r2SCAN run on MoCuAl4 (I4/mmm), neutral Cu vacancy, 24-atom cell, from the pure elements finished: defect formation energy = 1.28 eV
r2SCAN+D3(BJ)-ATM run on Ti2Al (P-62m), (10-10) surface, 8.7 Å film finished: surface energy = 2.11 J/m2
r2SCAN run on KLi6BiO6 (R-3m), Si substituting for Bi (Si_Bi), 1 in 4 finished: lattice constant a = 8.279 Å, lattice constant c = 7.200 Å, mean distance from the doped site to its 6 nearest neighbours = 1.848 Å, change in volume per atom = -3.852 %
PBEsol run on Rh4SiP (R-3m), S substituting for P (S_P), 1 in 4 finished: density of states within about 0.4 eV of the Fermi level = 0.504 states/eV per atom
r2SCAN+D4+SOC run on InBi2Se4 (R-3m) finished: volume = 27.9 Å³/atom
r2SCAN+rVV10 run on Ti4Al3 (Cmmm), Zn substituting for Al (Zn_Al), 1 in 12 finished: density of states within about 0.4 eV of the Fermi level = 0.641 states/eV per atom
HSE06 run on MgCdZn8Te10 (P1), neutral Te monovacancy (V_Te) (site 6 of 10), 40-atom cell finished: calculated widest gap near the Fermi level = 2.047 eV, calculated gap between filled and empty levels = 2.047 eV
optB86b-vdW run on Zr2AgSe4 (I4_1/amd) finished: density of states within about 0.4 eV of the Fermi level = 0.453 states/eV per atom
vdW-DF-C09 run on YBiO4 (C2/c), (010) surface, 5.5 Å film finished: ionization energy = 6.75 eV
HSE06 run on ZrTi3Te8, isolated sheet (remark: doubtful) finished: calculated widest gap near the Fermi level = 0.212 eV, calculated gap between filled and empty levels = 0.212 eV
rev-vdW-DF2 run on Hf3Pt4Si4 (C2/m), As substituting for Si (next to 3 Hf and 6 Pt), 1 in 12 finished: density of states within about 0.4 eV of the Fermi level = 0.336 states/eV per atom
GW (G0W0 from r2SCAN) run on CdCN2 (R-3m), Se substituting for Cd, 1 in 8 finished: calculated widest gap near the Fermi level = 3.420 eV, calculated gap between filled and empty levels = 3.420 eV